DFT results

compound; symmetry; system; functional; remark; result
monoclinic CoPd4; C2/m; -; HISS; -; "spin polarization around the Fermi energy -56.55 %; max. atomic spin moment ms 2.450 μB"
trigonal Co2PdNi; P3m1; copper incorporated on the palladium sublattice (next to 3 Co and 9 Pd), 25% Cu doping; OFR2; -; "spin polarization around the Fermi energy -61.83 %; net magnetic moment of the simulation cell (spin only) 16.88 μB; max. atomic spin moment ms 1.904 μB"
hexagonal Fe2Co; P-6m2; nickel incorporated on the cobalt sublattice, 25% Ni doping; r²SCAN; -; "spin polarization around the Fermi energy -72.13 %; max. atomic spin moment ms 2.642 μB"
MnPt2Zn8; Immm; (001) surface, 10.5 Å film; PBEsol; "not the ground state; doubtful"; spin polarization around the Fermi energy -20.44 %
monoclinic Ag3Ni3TeO8; C2/m; neutral nickel on the silver site (site 1 of 2), 30 atoms per supercell; r²SCAN; doubtful: the average over energy may be far from the value at the Fermi level itself, and can even change the other way; spin polarization around the Fermi energy 49.07 %
hexagonal RuI3 (ruthenium(III) iodide); P63/mcm; manganese incorporated on the ruthenium sublattice, 1/6 substitution; r2SCAN+rVV10; doubtful; "spin polarization around the Fermi energy 38.54 %; net magnetic moment of the simulation cell (spin only) 1.027 μB"
PtCoO2; R-3m; Ni substituting for Co, 25% Ni; PBEsol; -; "spin polarization around the Fermi energy 35.58 %; net magnetic moment of the simulation cell (spin only) 1.319 μB; max. atomic spin moment ms 0.922 μB"
orthorhombic CaNb3O6; Immm; vanadium incorporated on the niobium sublattice (6-fold site), 1/12 substitution; HSE06; -; "spin polarization around the Fermi energy 67.76 %; net magnetic moment of the simulation cell (spin only) 4 μB; max. atomic spin moment ms 1.942 μB"
tetragonal Mn5Fe2Ni3 (110) surface; P4/mmm; film thickness 4.0 Å; PBEsol; doubtful; spin polarization around the Fermi energy -16.68 %
4H-BaCrO3; P63/mmc; -; HSE06; not the ground state; "spin polarization around the Fermi energy 99.82 %; max. atomic spin moment ms 1.809 μB"
RuRh8; -; thin (100)-oriented layer, ~8 Å slab cut parallel to {110} of the cubic parent structure, with Co occupying the outermost Rh sites; PBEsol; -; "spin polarization around the Fermi energy -16.82 %; max. atomic spin moment ms 1.945 μB"
monoclinic V5S8 (pentavanadium octasulfide); C2/m; silver incorporated on the vanadium sublattice (site 3 of 3), 1/10 substitution; HSE06; -; "spin polarization around the Fermi energy 91.52 %; net magnetic moment of the simulation cell (spin only) 14 μB; max. atomic spin moment ms 1.837 μB"
cubic ErS (erbium monosulfide); Fm-3m; (001)-oriented surface, film thickness 10.9 Å; PBEsol; not the ground state; "spin polarization around the Fermi energy -94.58 %; max. atomic spin moment ms 2.375 μB"
D019 Ti3In; -; manganese incorporated on the indium sublattice, 1/6 substitution; r²SCAN; -; "spin polarization around the Fermi energy 7.38 %; net magnetic moment of the simulation cell (spin only) 3.85 μB; max. atomic spin moment ms 3.855 μB"
Mn3Al2B2; Cmmm; (100) surface, 7.1 Å film; PBEsol; -; spin polarization around the Fermi energy -9.42 %
monoclinic Ta5Co (100) surface; C2/m; film thickness 9.6 Å; HSE06; -; "spin polarization around the Fermi energy 6.50 %; max. atomic spin moment ms 1.863 μB"